Computed values

Within DFT-PBE, ordered GaP0.75As0.25 in P-4m2, tetragonal is found to have a ΔE_f of -0.40 eV/atom.